| Compound | Case | Method | Remark | Result |
|---|---|---|---|---|
| bare TiN(100) | MoO2Cl2 adsorbed on a full inhibitor layer of octylphosphonic acid (bound by OctPO3H2 → PC8H18O3* + ½ H2; 5.0 per nm²), 1.78 nm² cell, gas at 10 Pa | transition-state theory on r²SCAN+rVV10 | not checked against measurements; with estimated vibrations | log10 of the equilibrium fractional coverage by the intact molecule, ignoring reactions (400 °C) -9.0 |
| a-Si3N4 surface bearing 4.3 NH2 groups and 4.3 NH groups per nm² | H2O adsorbed on a full inhibitor layer of butanoic acid (bound by nPrCOOH + NH2* → C4H7O2* + NH3; 4.3 per nm²), 1.16 nm² cell, gas at 10 Pa | transition-state theory on r²SCAN+rVV10 | this method missed its lab check on layers' densities and losses; one patch of a glass that a learned potential made; the slab has a lower form | log10 of the equilibrium fractional coverage by the intact molecule, ignoring reactions (250 °C) -5.5 |
| monoclinic HfO2(-111) hydroxylated to 2.3 OH/nm² at terminal sites and 2.3 OH/nm² at bridging sites | reaction O-H* + HfCp(NMe2)3 → O-Hf(C5H5)(NMe2)2* + HNMe2 (HfCp(NMe2)3 = (cyclopentadienyl)tris(dimethylamido)hafnium), 1.31 nm² cell | r²SCAN+rVV10 | this method missed its lab check on barriers; a lower path may exist | activation barrier (from the adsorbed state) 0.25 eV; transition-state energy (relative to the separated reactants) -1.24 eV |
| model SiOCH: methylated a-SiO2, 2.8 Si-CH3 nm⁻², 1.4 OH nm⁻² | reaction O-[C3H9Si]* + Mn(iPr-amd)2 → O-Mn(iPr-amd)* + [C3H9Si]iPr-amd (Mn(iPr-amd)2 = bis(N,N'-diisopropylacetamidinato)manganese) at a full inhibitor layer of (dimethylamino)trimethylsilane (bound by SiMe3(NMe2) + H* → SiC3H9* + C2H7N; 0.7 per nm²), 1.45 nm² cell, gas at 10 Pa | transition-state theory on HSE06-D3(BJ)//r²SCAN+rVV10 | not checked against measurements; one patch of a glass that a learned potential made; the slab may have a lower form; with estimated vibrations | log10 of the rate constant of the reaction from the adsorbed state in s⁻¹ (250 °C) -12.9 |
| W(110)-(2×1)-O (0.5 ML, threefold hollow sites) | reaction [C2H6N]* + HfCl4 → Cl* + [C2H6N]HfCl3* at a full inhibitor layer of (dimethylamino)trimethylsilane (bound by SiMe3(NMe2) → SiC3H9* + C2H6N*; 1.2 per nm²), 1.70 nm² cell | optB88-vdW//r²SCAN+rVV10 | not checked against measurements; a higher saddle may lie on the way; an unconfirmed saddle; other bonds change too | transition-state energy (relative to the separated reactants) -0.50 eV; activation barrier (from the adsorbed state) 1.08 eV |
| native oxide of Co metal (wurtzite CoO(0001) model, 5.7 bridging OH groups per nm²) | reaction HfCl4 → HfCl3* + Cl* at a full inhibitor layer of 3-hexyne (bound by hexyne + H* → C6H11*; 2.8 per nm²), less one molecule per cell,, 1.40 nm² cell | r²SCAN+rVV10 | - | Bader charge of the reacting Co atom at the transition state 1.23 e; Bader charge of the reacting O atom at the transition state -1.29 e; Bader charge of the reacting Hf atom at the transition state 2.55 e; Bader charge of the reacting Cl atom at the transition state -0.68 e |
| bare Ru(0001) surface | H2 adsorbed on a full inhibitor layer of 1,3-dimethylimidazol-2-ylidene (bound by IMe → C5H7N2* + ½ H2; 3.8 per nm²), 1.57 nm² cell | transition-state theory on r²SCAN+rVV10 | this method missed its lab check on layers' densities and losses | log10 of the prefactor of molecular desorption in s⁻¹ (250 °C) 12.3; log10 of the rate constant of molecular desorption in s⁻¹ (150 °C) 12.7; log10 of the rate constant of molecular desorption in s⁻¹ (250 °C) 12.6; log10 of the rate constant of molecular desorption in s⁻¹ (350 °C) 12.6; log10 of the rate constant of molecular desorption in s⁻¹ (450 °C) 12.5 |
| bare Mo(110) surface | MoF6 adsorbed on a full inhibitor layer of pyridine (bound by pyridine → C5H4N* + ½ H2; 4.6 per nm²), less one molecule per cell,, 1.54 nm² cell | r²SCAN+rVV10 | not checked against measurements; the inhibitors move aside, over an unknown barrier | molecular adsorption energy (negative if bound) -3.09 eV |
| bare Cu(111) surface | reaction Ir(MeCp)(chd) → C12H14Ir* + H* (by C-H scission; Ir(MeCp)(chd) = (1,3-cyclohexadiene)(methylcyclopentadienyl)iridium) at a full inhibitor layer of aniline (bound by aniline → C6H6N* + ½ H2; 5.4 per nm²), less one molecule per cell,, 1.48 nm² cell, gas at 10 Pa | transition-state theory on r²SCAN+rVV10 | not checked against measurements; with estimated vibrations | Arrhenius activation energy of the reaction from the adsorbed state (250 °C) 2.53 eV; log10 of the prefactor of the reaction from the adsorbed state in s⁻¹ (250 °C) 13.5; log10 of the rate constant of the reaction from the adsorbed state in s⁻¹ (250 °C) -10.9; log10 of the reverse rate constant in s⁻¹ (250 °C) 9.0; log10 of the reaction probability per collision (250 °C) -24.2 |
| a-MoO3 surface (4.1 OH nm⁻²) representing the native oxide of molybdenum | reaction O-H* + Ru(tmm)(CO)3 → O-Ru(CO)3(tmm·H)* (Ru(tmm)(CO)3 = tricarbonyl(trimethylenemethane)ruthenium) at a full inhibitor layer of butylphosphonic acid (bound by BuPO3H2 + OH* → PC4H10O3* + H2O; 3.4 per nm²), less one molecule per cell,, 1.46 nm² cell | HSE06-D3(BJ)//r²SCAN+rVV10 | not checked against measurements; one patch of a glass that a learned potential made; the reference layer relaxed to a lower form | reaction energy (from the separated reactants to the adsorbed products) 1.02 eV |